InS (indium(II) sulfide) in P6₃/mmc, #194 was studied in HSE06+D3, where its theoretical least direct gap equals 1.70 eV, its theoretical band gap with spin-orbit coupling equals 1.70 eV, its density equals 4.80 g/cm³ and its energy above competing phases equals 29 meV/atom. When InS (orthorhombic, Pnnm) is measured, the density is 5.2 g/cm³ (298 K). When InS (β, orthorhombic) is measured, the smallest direct gap is 2.58 eV. When InS (β, orthorhombic, Pnnm) is measured, the band gap is 2.07 eV (indirect).

Sr2CdSb2 in Cmc21 (temperature: 600, bands: hse06, carriers: holes, doping: 19) was studied in AMSET without the carriers' screening of phonons (r2SCAN's bands fitted to HSE06's, with spin-orbit coupling), where its mobility of holes at 600 K by AMSET equals 32 cm²/(V s), its mobility of holes at 600 K by AMSET along the second-best axis equals 31 cm²/(V s), its share of polar phonons in the pure crystal's scattering of holes at 600 K equals 96 %, its rate at which polar phonons scatter holes in the pure crystal at 600 K equals 113.5 per ps, its mobility with 10¹⁹ holes per cm³ at 600 K by AMSET equals 30 cm²/(V s) and its conductivity with 10¹⁹ holes per cm³ at 600 K by AMSET equals 47 S/cm.